Simulation summary

We ran r²SCAN on the Mössbauer signal from 121Sb nuclei in ScAuSb2 [Cm, no. 8] and found that its ⟨δ⟩ relative to InSb is -1.23 mm/s.
When the Mössbauer signal from 121Sb nuclei in Sr2Pt3CuSb4 [P-4m2, no. 115] is calculated with r²SCAN, the ⟨δ⟩ relative to InSb is 0.48 mm/s.
When the Mössbauer signal from 121Sb nuclei in BaLa4Sb5 [Immm, no. 71] is calculated with r2SCAN+rVV10, the ⟨δ⟩ relative to InSb is 0.77 mm/s.
When the Mössbauer signal from 121Sb nuclei in ScAgSb2 [P4/nmm, no. 129] is calculated with r²SCAN, the ⟨δ⟩ relative to InSb is -0.36 mm/s.